{"compound": "monoclinic HfO2", "space_group": "P21/c", "system": "Re on Hf's site, net spin 2 μB at charge +1 and 3 μB at charge 0", "method": "DD-r²SCAN", "remark": "a lower electronic state was found; such barriers missed their lab check, and real ones can be far lower", "classical thermal barrier for electron capture from the 1D configuration-coordinate model, starting charge state +1 [eV]": 0.59, "activation barrier for capture of an electron at charge +1, Marcus model [eV]": 0.46}